Calculated properties

DFT-r2SCAN predicts that W2Na2O7 (Cmc21) has a m*_h,a of 1.1 m_0 and a hole effective mass along [001] of 21 m_0.
DFT-HSE06 gives HfSnS4 (C2/m) a calculated minimum vertical gap between the valence and conduction bands of 1.54 eV, a calculated energy gap including spin-orbit interaction of 0.88 eV and a calculated minimum vertical band gap in the presence of SOC of 1.52 eV.
DFT-r2SCAN predicts that Nb2NiAu (P4/mmm) has a volume per atom of 15.7 Å³/atom.
DFT-r2SCAN predicts that iridium-193 Mössbauer spectra of IrRh2V3 (Ima2) has an isomer shift at Ir nuclei with respect to a metallic Ir absorber of 1.41 mm/s.
r²SCAN+rVV10 gives SnIn2ZnSb4 (I-42m) an elastic tensor component C11 of 69.0 GPa, an elastic tensor component C12 of 37.0 GPa, an elastic tensor component C13 of 36.8 GPa, an elastic tensor component C33 of 70.0 GPa, an elastic tensor component C44 of 32.2 GPa and an elastic tensor component C66 of 32.1 GPa.
DFT-r2SCAN gives AlWSi (P3212) an elastic shear modulus of 139 GPa, an elastic modulus of 341 GPa, a negative ratio of transverse to axial strain of 0.22, a theoretical density of 9.34 g/cm^3, a bulk modulus of 205 GPa and a universal anisotropy index (5G_V/G_R + K_V/K_R − 6) of 0.22.
r²SCAN+rVV10 predicts that ZnBa2AsP (Pmmn) has an energy separation ΔE to the next valence band of 0.33 eV.
DFT-r2SCAN gives C6H8O2 (C2/m) a r2SCAN band gap without spin-orbit coupling of 5.73 eV.